First-principles data

formula	space group	system	method	remark	result
zinc-blende InP	F-43m	Be on In's site, charge -1, no free-carrier scattering, 1e20 defects/cm³	HSE06 (partly with r²SCAN force constants) + T-matrix and Boltzmann transport	the same calculation in r2SCAN missed its lab check on dopants that give free carriers; the defect's scattering is probably a little low	lattice thermal conductivity at room temperature with defect scattering from force-constant changes only 48.7 W m⁻¹ K⁻¹
overlayer of H atoms on ε-TaN(10-11) (N termination)	-	periodic surface cell of 1.12 square nanometres	r²SCAN+rVV10//rev-vdW-DF2	not checked against measurements	mean reaction energy per adsorbate for forming the adlayer from H2(g), at 23.2 nm⁻² -0.42 eV
bare Si(001)-2×1 surface	-	reaction SiH3CH3(g) → SiH2CH3* + H* (dissociative adsorption) at the two atoms of one dimer (bare Ge and bare Ge), 2.36 nm² simulation cell	HSE06-D3(BJ)//r²SCAN+rVV10	r2SCAN+rVV10 missed its lab check on barriers	energy barrier measured from the adsorbed state 0.62 eV; apparent barrier referenced to separated reactants 0.00 eV; reverse activation energy 1.82 eV
the gas-phase reaction InEt2(hmds) → InEt2 + hmds	-	hmds: bis(trimethylsilyl)amido	a collision-limit estimate on ωB97M-V//PBE0-D3(BJ)	not checked against measurements	log10 of the upper limit to the high-pressure-limit rate constant (s⁻¹) at 200 °C -18.3; log10 of the upper limit to the high-pressure-limit rate constant (s⁻¹) at 300 °C -11.4; log10 of the upper limit to the high-pressure-limit rate constant (s⁻¹) at 400 °C -6.5
gas-phase dissociative electron attachment e⁻ + SiH2(NCMe) → SiH(NCMe) + H⁻	-	NCMe: acetonitrile	B2GP-PLYP-D3(BJ)//ωB97X-D3(BJ)	not checked against measurements	thermochemical threshold E_th(0 K) 2.56 eV
amorphous SiO2 with 4.1 OH per nm²	-	reaction O-[C2H6ClSi]* + MoCl5 → O-MoCl4* + [C2H6ClSi]Cl at a full inhibitor layer of dichlorodimethylsilane (bound by SiMe2Cl2 + H* → SiC2H6Cl* + HCl; 2.8 per nm²), less one molecule per cell,, 1.45 nm² cell, gas at 10 Pa	transition-state theory on HSE06-D3(BJ)//r²SCAN+rVV10	not checked against measurements; from a constrained structure, not a true saddle; one patch of a glass that a learned potential made; the slab has a lower form; the true top may be higher; with estimated vibrations	log10 of net reaction events per site per second at 250 °C, disregarding competing reactions -5.9; log10 of net reaction events per site per second at 400 °C, disregarding competing reactions -4.9; log10 of net reaction events per site per second at 550 °C, disregarding competing reactions -4.1
Ru2B3	P6_3/mmc, no. 194	(0001)-oriented single crystal, current direction [11-20], completely diffuse boundary scattering at the surfaces	r²SCAN + a Boltzmann size-effect model	not checked against measurements; its bulk resistivity comes from a calculation that missed its lab check	electrical resistivity as a 5 nm thin film at 295 K 8.07 micro-ohm cm; electrical resistivity as a 10 nm thin film at 295 K 6.25 micro-ohm cm; electrical resistivity as a 20 nm thin film at 295 K 5.25 micro-ohm cm
[Sb(SO4)(OH)(H2O)2] in water	-	seesaw, singlet, ligand bound by 1 sulfuryl O; ligand, in any protonation state: sulfate	B3LYP-D4/C-PCM with no outer waters	-	bond length from Sb to the ligand's sulfuryl O 2.142 Å; Sb–O distance to the hydroxido ligand 1.976 Å; d_min(Sb–OH2) 2.201 Å; largest Sb–O_w bond distance 2.404 Å
silicon at the commensurate interface between Cu(111) and the Ta-terminated (0001) surface of trigonal Ta2N	-	on the highest-compression Cu site, 1 solute per 0.72 nm², 13:9 surface-cell ratio, 13.9° in-plane rotation, Ta2N under -1.2% and -1.2% strain	DFT-r2SCAN	not checked against measurements; an idealized interface, with no sites tried inside the Ta2N	ΔE_seg (bulk Cu substitutional reference, negative = exothermic segregation) -0.45 eV
one Mo atom on free-standing monolayer 1H-MoS2 with a 21.8° tilt boundary of pentagons and heptagons, with Mo-Mo bonds	-	at the transition state for passing through	r²SCAN+rVV10	-	perpendicular distance from the mid-plane of the sheet 0.33 Å; Bader charge on the Mo atom 0.96 e; nearest-neighbour Mo–S distance 2.46 Å; d_min(Mo-Mo) 2.50 Å; structural deformation energy of the sheet 2.51 eV
Si–O bond cleavage by H3PO4 in the low-k organosilicate cluster model Si(OSiH3)2(CH3)-OSiH3 in aqueous solution	-	associative pathway, 3 additional explicit waters, etchant concentration 1 mol/L	r²SCAN-D4/SMD//B3LYP-D4	this method missed its lab check	ΔG of the reactant complex vs. separated reactants (25 °C) 24.2 kJ mol⁻¹; relative Gibbs energy of the intermediate adduct (25 °C, separated reactants taken as zero) 84.5 kJ mol⁻¹; ΔG(TS2, Si–O cleavage + H transfer) vs. separated reactants at 25 °C 83.4 kJ mol⁻¹; G_rel of the product complex (25 °C, reference: infinitely separated reactants) 16.6 kJ mol⁻¹
wurtzite GaN co-doped with Mg (8.33% of cation sites) and Zr (8.33% of cation sites)	-	fully relaxed, one Ga40Mg4Zr4N48 SQS, uniform switching through the layered hexagonal (P6_3/mmc) structure	r²SCAN+rVV10	-	transition-state cell volume normalised by the number of cation sites 22.82 Å^3; axial ratio c/a at the transition state 1.386; computed energy band gap (at the transition state) 1.8 eV
threefold-coordinated Si with two C and one N neighbours and an unpaired dangling bond, near the nitrided SiO2/4H-SiC(11-20) interface	-	0.6 Å into the 4H-SiC from interface 1, total charge 0, reaction: Si-H + NH3 → Si-NH2 + H2	r²SCAN+rVV10	one path at one site in one model; a lower spin state wasn't relaxed; not checked against measurements	E(TS) w.r.t. isolated passivated site (q = 0) + gas-phase NH3 3.99 eV
an O vacancy in amorphous In-Zn oxide (In:Zn = 5:1)	-	Fermi level at the conduction band minimum, against ½O2	DD-PBE0	a learned potential made the glass; not checked against measurements	standard deviation across samples of the minimum formation energy plus long-range diffusion barrier, charge +2 0.28 eV
substitutional N on the O site in amorphous In-Ga-O (In:Ga = 1:1)	-	average over sites	DFT-HSE06	a learned potential made the glass; not checked against measurements, and a related check on crystals missed	energy change on filling the oxygen vacancy from ½N2 (charge 0 before and -1 after, Fermi level at the conduction band edge, negative if favourable) 0.35 eV; energy change on filling the oxygen vacancy from ½N2 (charge +2 before and -1 after, Fermi level at the conduction band edge, negative if favourable) 0.23 eV
protolytic elimination of CH3CHCH2 from Rh(CH2CHCH2)3 + N2H4 to form Rh(CH2CHCH2)2(NH2NH) in the gas phase	-	-	ωB97X-D3(BJ)	-	length of the newly formed Rh–N bond in the first product 2.05 Å; Mayer bond order (MBO) of the newly formed Rh–N bond in the first product 1.20; partial atomic charge (Hirshfeld) on Rh in product 1 0.39 e; H-C distance (new bond, second product) 1.10 Å; MBO of the newly formed H–C bond in product 2 0.96
amorphous Si3N4 with 4.3 NH2 and 4.3 NH per nm²	-	Hf atom (bonded to 4 N, and to N of the surface) of intact adsorbed Hf(NMe2)4, coverage 0.86 per nm²	HSE06 ΔSCF on r²SCAN+rVV10 geometries	its lab check passed, but had no case like this; one small patch, and a learned potential made the glass; the surface is metastable, as it has a lower form; its calibration, in a metal, may not carry over; a bond of the surface opens; less sure for a transition metal in a compound	Hf 4f7/2 BE (vs. E_vac of the adsorbate-free surface, one-point calibration to experiment) 20.07 eV
alpha-aluminium oxide	R-3c, no. 167	complex of a silicon dopant on an aluminum site and an aluminum vacancy (Si_Al–V_Al), lowest-energy structure taken separately for each charge	DFT-r2SCAN	not checked against measurements	defect relaxation volume in charge state -2 at E_F = E_VBM 0.4 Å^3; trace of the relaxation volume tensor for q = -2, E_F at the CBM -15.5 Å^3; ∂E^f/∂ε_biax, (001) plane, tensile ε > 0, q = -2, E_F = VBM -80 meV/%; slope of defect formation energy vs. tensile strain, uniaxial stress along [100], charge -2, Fermi level at the valence band edge -28 meV/%
amorphous In-Ga mixed oxide with a molar In-to-Ga ratio of 3:1	-	O atom (neighbours Ga at 1.88 Å (which has 5 O), In at 2.13 Å (4 O), In at 2.15 Å (7 O); 3.18 Å from the defect) at interstitial H (charge -1; as H on metal; nearest metals In at 1.8 Å, In at 2.0 Å, Ga at 3.3 Å, Ga at 3.4 Å and Ga at 3.5 Å)	LAK ΔSCF on r²SCAN geometries	not checked against measurements; a learned potential made the glass; usually not the lowest form at this charge; includes a lasting rearrangement of the glass; without the cell's charged background, about 0.2 eV higher per unit of positive charge	O 1s XPS binding energy shift vs. the mean over O atoms in the defect-free film -0.46 eV
gaseous GeEt	-	name: ethylgermanium	ωB97M-V without VV10//ωB97X-D3(BJ)	not checked against measurements	static electronic polarizability (α_xx + α_yy + α_zz)/3 9.90 Å^3
interstitial H in amorphous In-Ga-Zn oxide (In:Ga:Zn = 10:1:1)	-	177-atom sample no. 1, Fermi level at the conduction band minimum, against ½H2	DFT-HSE06	a learned potential made the glass; not checked against measurements	formation energy at the most stable site in charge state +1 -1.88 eV; formation energy at the most stable site in charge state -1 (hydride only at charge -1) 0.92 eV
TiAl (titanium monoaluminide)	P4/mmm, no. 123	fluorine trapped by the titanium vacancy, 4-fold Ti-coordinated F, one Al atom transferred from the Al to the Ti sublattice	r²SCAN+rVV10 on rescaled r²SCAN geometries	not checked against measurements; run without spin, though r2SCAN would give the crystal moments	E_b of interstitial F to the vacancy (no ZPE, E_b > 0 for attraction) 1.08 eV; zero-point-corrected vacancy binding energy E_bind of interstitial F (ZPE from r2SCAN, positive when binding is favorable) 1.09 eV
TaP (tantalum monophosphide)	I4_1md, no. 109	suspended (001)-oriented film, 0.57 nm in thickness,, asymmetric slab of 4 atomic layers, Ta-terminated top surface, 300 K, transport along the higher-conductivity in-plane <100> direction	DFT-r2SCAN	not checked against measurements; magnetic here, unlike the bulk, perhaps spuriously; functionals differ widely on its moments	width-normalized ballistic conductance at ΔE_F = -0.2 eV 4.51 G₀/nm; width-normalized ballistic conductance at ΔE_F = -0.1 eV 3.74 G₀/nm; width-normalized ballistic conductance at ΔE_F = +0.1 eV 2.56 G₀/nm; width-normalized ballistic conductance at ΔE_F = +0.2 eV 3.29 G₀/nm
fluorinated anatase TiO2(101), with 5.2 terminal F and 5.2 bridging F per nm²	-	etch step *TiF2 + HF(g) → *TiF2-F + H (on 1 F) (HF splitting its H-F bond), lateral cell size: 1.16 nm²	r²SCAN+rVV10	charges from the smooth valence density	Bader charge on the reacting O in the TS -1.16 e; Bader charge on the reacting Ti in the TS 2.41 e; Bader charge on the reacting F in the TS -0.71 e; Bader charge on the reacting H in the TS 0.74 e